{"compound": "β-titanium tribromide", "space_group": "P6₃/mcm", "system": "P = 3 GPa", "method": "r²SCAN+rVV10", "remark": "doubtful: the k-mesh, or the interpolation on it, may be too coarse", "magnetic moment [μB/atom]": 0.0}
{"compound": "Ru1 Ti2", "space_group": "P3̄m1", "method": "SCAN", "magnetic moment [μB/atom]": 0.4}